Simulation summary

Task: estimate the DFT-PBEsol result for Sn2Ga3Ca3GeH3 [R3] (remark: doubtful).
Answer: electron effective mass m* 0.19 m₀

Q: What does DFT (LDA) give for hexagonal Na3Sb ((0001) in-plane biaxial strain of +2%, no out-of-plane cell relaxation)?
A: The calculated lowest direct band-gap energy E_dir is 0.427 eV.
When Na3Sb (hexagonal, P63/mmc) is measured, the band gap is 1.1 eV (n-type photocathode).

Task: estimate the DFT-PBE result for rutile-type IrO2 (ε_biax = -1.2% in the (001) plane).
Answer: density of states N(E) averaged over approximately EF ± 0.2 eV 0.466 states/eV per atom

Q: What does PBE0@PBE give for CaCN2 [R-3m]?
A: The calculated E_gap is 5.60 eV.

Q: What does DFT (LDA) give for 3R-AlCuO2 (ε_biax = -2% in the (0001) plane)?
A: The total energy per atom referenced to zero strain is 9.287 meV atom⁻¹ and the average of the two in-plane principal stresses (tension taken as positive) is -8.073 GPa.

Q: What does DFT (r2SCAN) give for B1 ZrC (ε_biax = +1.5% in the (001) plane)?
A: The phonon-limited basal-plane resistivity at 300 K is 21.00 μΩ·cm, the phonon-limited resistivity along the c axis at 300 K is 19.41 μΩ·cm, the electron-phonon coupling constant λ is 0.210 and the 300 K electron mean free path is 18.62 nm.
Experimentally, unstrained ZrC (Fm-3m) has a resistivity of 43 μΩ cm (before irradiation). Experimentally, unstrained ZrC (fcc, Fm-3m) has a resistivity of 63 μΩ cm (pyrolytic deposit).

Task: estimate the PBEsol+D3 result for Rb4ClF3 [Pm-3m].
Answer: Voigt–Reuss–Hill shear modulus 13.24 GPa, E_Hill 33.97 GPa, maximum phonon frequency at Γ (simulation cell) 230.1 cm⁻¹, RbCl–RbF mixing energy (Fm-3m endmembers as reference) 103.8 meV atom⁻¹, ν (Hill average) 0.283 and polycrystalline longitudinal sound velocity 3.547 km s⁻¹

Task: estimate the DFT-PBEsol result for OsZnO4 [P2/c].
Answer: Debye temperature derived from elastic moduli 410.9 K

Task: estimate the PET-MAD-S 1.6 (machine-learned potential) result for Al2WTi [P4/mmm].
Answer: bulk modulus B0 147 GPa

Q: What does DFT-PBEsol give for CuCaO2 [P4/mmm] (ε_biax = +2% in the (100) plane)?
A: The resistivity ρ at 300 K is 7.6 μΩ·cm.

Task: estimate the DFT-PBEsol result for Al2CuRh [P4/mmm].
Answer: bulk modulus B0 167 GPa

Q: What does LAK give for AlB2-type NbB2?
A: The density of states N(E) averaged over approximately EF ± 0.2 eV is 0.320 states/eV per atom and the average band velocity magnitude at EF is 8.717 10⁵ m/s.

Task: estimate the PW91 result for W3In [Fm-3m].
Answer: ΔEf 0.58 eV atom⁻¹

Q: What does DFT (LDA) give for Ga3P2Sb [P3m1] (constrained to the Ga3P2As lattice)?
A: The density of states N(E) averaged over approximately EF ± 0.2 eV is 0.045 states/eV per atom.

Q: What does DFT (LDA) give for ordered Mg0.5Hg0.5S [P-4m2]?
A: The single-crystal elastic constant C13 is 56.62 GPa, the single-crystal elastic constant C33 is 69.46 GPa, the single-crystal elastic constant C44 is 24.83 GPa, the ν (Hill average) is 0.378, the polycrystalline longitudinal sound velocity is 4.076 km s⁻¹ and the polycrystalline shear wave velocity is 1.807 km s⁻¹.

Task: estimate the DFT-PBEsol result for SrGaSnH [P3m1] (+4.5% uniaxial strain along [0001]).
Answer: single-crystal elastic constant C33 48.13 GPa, single-crystal elastic constant C44 26.24 GPa, total energy per atom referenced to zero strain 6.067 meV atom⁻¹, uniaxial stress (+ tensile, − compressive) 2.040 GPa, ν (Hill average) 0.197 and polycrystalline longitudinal sound velocity 3.905 km s⁻¹